Simulation summary

melt-quenched amorphous InGaZnO4 (quench rate 270 K/ps), H atom (neighbours Ga at 1.67 Å (which has 4 O), In at 2.34 Å (5 O); nearest O at 2.46 and 2.48 Å) at interstitial H (charge -1; as H on metal; nearest metals Ga at 1.7 Å, In at 2.3 Å, Ga at 2.5 Å, Ga at 2.6 Å and Zn at 3.1 Å) by HSE06 on r2SCAN geometries (remark: such values missed their lab check, which had only other elements; a learned potential made the glass; usually not the lowest form at this charge) -> NQCC C_Q for ²H 0.061 MHz, asymmetry parameter η of the electric field gradient tensor 0.18